Q: What does DFT-r2SCAN give for a (100)-oriented surface of Sn<sub>2</sub>GeSi (Ama2, no. 40) (8.5 Å film with H-terminated surfaces)?
A: The ionisation energy is 4.66 eV.

Q: What does DFT-r2SCAN give for Cl substituting for O in CuRh2O4 (I41/amd) (1 in 16)?
A: The DOS within ~0.4 eV of E<sub>F</sub> is 0.552 states/eV per atom, the spin polarization near the Fermi level is -37.06 %, the total spin magnetic moment of the cell is 2.984 μ_B and the maximum atom-resolved spin moment is 0.389 μ_B.

Task: estimate the DFT-HSE06 result for a (100)-oriented surface of AlRu<sub>2</sub>La<sub>2</sub> (Immm, no. 71) (6.0-Å-thick slab) (remark: doubtful).
Answer: DOS within ~0.2 eV of E<sub>F</sub> 0.380 states/eV per atom

Task: estimate the DFT-HSE06 result for the point defect Ru<sub>Si</sub> in ZrSiO<sub>4</sub> (zirconium orthosilicate) (I4<sub>1</sub>/amd, no. 141) (1/8 substitution) (remark: doubtful).
Answer: calculated maximum gap around the Fermi energy 1.915 eV
When undoped ZrSiO4 (body-centred tetragonal, I41/amd) is measured, the band gap is 6.5 eV (approximate experimental value).

Task: estimate the DFT-PBEsol result for the point defect Zn<sub>Mg</sub> (q = 0) (site 2 of 2) in AlZnMg<sub>6</sub> (P3m1, no. 156) (supercell size: 72 atoms, reference: pure elements).
Answer: E<sub>f</sub> 0.07 eV

Task: estimate the DFT-r2SCAN result for the point defect Sb<sub>Ge</sub> (site 1 of 2) in YGe<sub>2</sub>NbO<sub>8</sub> (I-4m2, no. 119) (1/6 substitution).
Answer: ΔE<sub>sub</sub> 3.10 eV

Q: What does r²SCAN+rVV10+SOC give for a neutral Sn vacancy (site 1 of 3) in Zr2Sn3S3Se7 (P1) (30-atom cell, from the pure elements) (remark: doubtful: it includes the strain energy of another functional's geometry)?
A: The E<sub>f</sub> is 4.48 eV.

Q: What does DD-r²SCANH give for Al substituting for Ge (site 2 of 2) in SnGe2SiSe8 (P2) (1 in 8)?
A: The total spin magnetic moment of the cell is 1 μ_B and the maximum atom-resolved spin moment is 0.055 μ_B.

Q: What does DFT-PBEsol give for a (001)-oriented surface of BiCuCa (P4/nmm, no. 129) (13.8-Å-thick slab)?
A: The electron work function is 2.63 eV.

Q: What does HSE12s give for a (11-20)-oriented surface of PdCs<sub>2</sub>TeO<sub>6</sub> (P-3m1, no. 164) (6.4-Å-thick slab)?
A: The calculated lowest direct bandgap is 4.282 eV.

Q: What does WC give for the point defect Nb<sub>Ti</sub> in InPd<sub>6</sub>Ti (P4/mmm, no. 123) (1/4 substitution) (remark: doubtful: it includes the strain energy of another functional's geometry)?
A: The ΔE<sub>sub</sub> is 0.61 eV.

Task: estimate the DFT-r2SCAN result for Ba3Ir4Ge16 (Fmmm).
Answer: DOS within ~0.4 eV of E<sub>F</sub> 0.427 states/eV per atom

Task: estimate the DFT-PBEsol result for the point defect Al<sub>Si</sub> (next to 3 Fe and 6 Ti) in FeTiSi (P-62m, no. 189) (1/9 substitution).
Answer: length of lattice vector a 6.399 Å, unit cell dimension c 3.222 Å, average nearest-neighbor distance at the 9-coordinate dopant site 2.542 Å and change in cell volume per atom 0.610 %

Q: What does rMS-RPBEl give for the point defect Al<sub>V</sub> in hexagonal vanadium diboride (1/8 substitution) (remark: doubtful: it includes the strain energy of another functional's geometry)?
A: The ΔE<sub>sub</sub> is 2.49 eV.

Q: What does MACE-MPA-0 (machine-learned potential) give for the point defect Zn<sub>Nb</sub> (7-fold site) in Nb<sub>5</sub>Se<sub>4</sub> (I4/m, no. 87) (1/15 substitution)?
A: The ΔE<sub>sub</sub> is 1.40 eV.

Task: estimate the MACE-MPA-0 (machine-learned potential) result for KHfCl3 (P63/mmc).
Answer: formation energy from the elements -1.56 eV atom⁻¹

Q: What does DFT-HSE06 give for the point defect V<sub>K</sub> (q = 0) (site 1 of 2) in FeKSSe (P2, no. 3) (calculated in a cell of 48 atoms) (remark: doubtful: the k-mesh, or the interpolation on it, may be too coarse)?
A: The calculated maximum gap around the Fermi energy is 1.904 eV and the total spin magnetic moment of the cell is 1 μ_B.

Task: estimate the PET-MAD-S 1.6 (machine-learned potential) result for a (100)-oriented surface of CuRuCaSi<sub>2</sub> (I-4m2, no. 119) (8.0-Å-thick slab).
Answer: surface energy σ 1.52 J/m2

Task: estimate the DFT-PBEsol result for the point defect Li<sub>In</sub> in thortveitite-type indium germanate (1/6 substitution).
Answer: total spin magnetic moment of the cell 2 μ_B and maximum atom-resolved spin moment 0.324 μ_B

Q: What does DFT-r2SCAN give for vanadium at the Mn position (site 1 of 3) in GaMn (R-3m, no. 166) (1/13 substitution) (remark: doubtful)?
A: The DOS within ~0.4 eV of E<sub>F</sub> is 0.571 states/eV per atom, the spin polarization near the Fermi level is -40.56 %, the total spin magnetic moment of the cell is 35.25 μ_B and the maximum atom-resolved spin moment is 3.360 μ_B.

Q: What does DFT-HSE06 give for a (10-10)-oriented surface of In<sub>3</sub>FeSc<sub>3</sub>Ge<sub>2</sub> (P-62m, no. 189) (18.3-Å-thick slab) (remark: doubtful: it includes the strain energy of another functional's geometry)?
A: The surface energy σ is 1.16 J/m2.

Task: estimate the DFT-r2SCAN result for CaCu7O12 (Im-3).
Answer: DOS within ~0.4 eV of E<sub>F</sub> 0.412 states/eV per atom

Q: What does DFT-HSE06 give for the point defect V<sub>Pd</sub> (q = 0) in PdTiGe (F-43m, no. 216) (calculated in a cell of 48 atoms)?
A: The calculated maximum gap around the Fermi energy is 0.499 eV and the calculated E<sub>LUMO</sub> − E<sub>HOMO</sub> is 0.499 eV.

Task: estimate the AM05 result for Cs<sub>2</sub>GeBr<sub>3</sub>Cl<sub>2</sub>I (Cm, no. 8) (remark: doubtful: it includes the strain energy of another functional's geometry).
Answer: formation energy from the elements -1.39 eV atom⁻¹